Calculated properties

Compound, Symmetry, System, Method, Remark, "Nitrogen adsorption energy ΔE_ads per adatom (referenced to ½ N₂, negative if favorable, without zero-point correction) [eV]"
hexagonal ruthenium, #194, "isolated 1.07 nm thick (0001) slab, 5 atomic planes, ordered array of 7.9 N adatoms per nm² on the upper surface", RPBE on rescaled r2SCAN geometries, not checked against measurements, -0.34
cubic cobalt disilicide, #225, "isolated 3.07 nm thick (111) slab, 30-atomic-layer slab, Si-terminated on both sides, unrelaxed spacing of 0.77 Å to the subsurface Co layer, ordered N adlayer of 8.2 atoms/nm² on the top surface", RPBE on rescaled r2SCAN geometries, not checked against measurements, 1.50
cubic nickel monoaluminide, #221, "isolated 1.82 nm thick (110) slab, 9 atomic planes, ordered array of 8.6 N adatoms per nm² on the upper surface", PBEsol on rescaled r2SCAN geometries, not checked against measurements, 0.34
cubic scandium trialuminide, #221, "isolated 0.61 nm thick (100) slab, 3 atomic layers, Al-terminated on both sides, ordered N adlayer of 6 atoms/nm² on the top surface", r2SCAN, not checked against measurements, -1.17
MoSi2, I4/mmm, "free-standing 0.68 nm thick (110) film, 3 atomic layers, with 5.6 N atoms/nm² adsorbed in an ordered layer on the top face", PBEsol on rescaled r2SCAN geometries, not checked against measurements, -0.70
cubic molybdenum, #229, "isolated 1.12 nm thick (110) slab, 5 atomic planes, ordered array of 7.1 N adatoms per nm² on the upper surface", PBEsol on rescaled r2SCAN geometries, not checked against measurements, -1.72
RhAl, Pm-3m, "free-standing 1.05 nm thick (110) film, 5 atomic layers, with 8 N atoms/nm² adsorbed in an ordered layer on the top face", PBEsol on rescaled r2SCAN geometries, not checked against measurements, 0.60
orthorhombic titanium disilicide, #70, "isolated 0.64 nm thick (001) slab, 3-atomic-layer slab with an ordered overlayer of 5.1 N atoms per nm² adsorbed on its upper surface, axes chosen so that a < b < c", r2SCAN, not checked against measurements, -1.65